Simulation summary

Compound & Space group & Functional & Remark & Result & observed \\
\hline
U$_2$KO$_6$ & #99 & r2SCAN+U & - & maximum atomic magnetic moment μ$_{max}$ 0.92 Bohr magnetons; net magnetization 0.00 T; energy of the lowest non-ferromagnetic order relative to the ferromagnetic state -11.7 meV per magnetic atom & - \\
TlSbSeS & #11 & vdW-DF3-opt2 & - & density ρ 6.57 g cm⁻³; energy relative to the most stable decomposition products 18 meV/atom & - \\
manganese germanium nitride (MnGeN$_2$) & #33 & the RPA on the volume (on r2SCAN's orbitals) & - & volume in the random-phase approximation 12.02 Å³ per atom & - \\
BiGaO3 & Pca21 & r2SCAN+U+rVV10 & - & ΔE$_f$ -1.75 eV atom⁻¹ & - \\
Al$_4$CoFe & #123 & PBEsol & the magnetic order is undecided & maximum atomic magnetic moment μ$_{max}$ 0.37 Bohr magnetons; net magnetization 0.05 T; modulus of the electron spin polarization P(E$_F$) 71 %; energy of the lowest non-ferromagnetic order relative to the ferromagnetic state 0.0 meV per magnetic atom & - \\
ZnCoTiSb$_2$ & #139 & r2SCAN+rVV10 & - & volume 19.8 Å³ per atom & - \\
Bi$_2$YNa$_2$Cs & #26 & r²SCAN & - & magnetic moment per atom 0.00 μB/atom & - \\
MnFe2F8 & Cmmm & r2SCAN+U & - & rigidity modulus 38 GPa; Young's modulus (Y) 98 GPa & - \\
TiSc$_4$N$_5$ & #139 & r²SCAN & - & rigidity modulus 178 GPa; Young's modulus (Y) 422 GPa & - \\
TiFeCu$_4$O$_6$ & #2 & r2SCAN+U & - & volume 11.7 Å³ per atom & - \\
ScErO$_3$ & #62 & HSE06 & - & volume 12.0 Å³ per atom & - \\
O3-type sodium chromium disulfide & #166 & HSE06 & - & theoretical smallest direct gap 2.83 eV & - \\
rhombohedral antimony triselenide & - & r2SCAN+rVV10 & - & exfoliation energy per unit area 19.7 meV/Å² & - \\
GaCo$_2$B & #63 & r²SCAN & - & maximum atomic magnetic moment μ$_{max}$ 1.06 Bohr magnetons; net magnetization 0.56 T; modulus of the electron spin polarization P(E$_F$) 50 %; energy of the lowest non-ferromagnetic order relative to the ferromagnetic state 9 meV per magnetic atom & - \\
ZnCdNa$_2$Br$_4$ & #121 & HSE06 & - & theoretical smallest direct gap 3.07 eV; theoretical band gap with SOC 2.73 eV & - \\
PbBaGe & #10 & r2SCAN+rVV10 & - & bulk modulus B 41 GPa & - \\
Be$_7$Mg$_5$As$_8$ & #12 & r2SCAN+rVV10 & - & magnetic moment per atom 0.00 μB/atom & - \\
Ga$_2$ZnGeP$_4$ & #82 & r²SCAN & - & bulk modulus B 86 GPa & - \\
ZrCr$_2$GeS$_6$ & #43 & r2SCAN+rVV10 & - & maximum atomic magnetic moment μ$_{max}$ 2.76 Bohr magnetons; net magnetization 0.35 T; energy of the lowest non-ferromagnetic order relative to the ferromagnetic state 5 meV per magnetic atom & - \\
chromium gallium carbide (Cr$_2$GaC) & #166 & r²SCAN & - & rigidity modulus 86 GPa; Young's modulus (Y) 214 GPa & - \\
wurtzite indium(III) arsenide & #186 & r2SCAN+rVV10 & - & ΔE$_f$ -0.35 eV atom⁻¹ & InAs (F-43m): formation enthalpy -58.6 kJ/mol (298 K) \\
CaSc5V3 & P21/c & r²SCAN & - & maximum atomic magnetic moment μ$_{max}$ 1.91 Bohr magnetons; net magnetization 0.16 T; modulus of the electron spin polarization P(E$_F$) 6 % & - \\
LiAgFe2S4 & Pc & r²SCAN & - & ΔE$_f$ -0.70 eV atom⁻¹ & - \\
Ni$_2$Co$_3$Fe$_5$(0 0 1) & #10 & r²SCAN & - & workfunction 4.78 eV & - \\